First-principles data

* monoclinic Al8Co2Fe2Hf (C2/m, No. 12): r2SCAN shear modulus 98 GPa, Young's modulus 238 GPa